r2SCAN meta-GGA gives VGa (P4/mmm) a largest atom-resolved magnetic moment of 1.09 μ_B, a magnetization of 0.00 T and a magnitude of the spin polarization at the Fermi level of 0.00 %.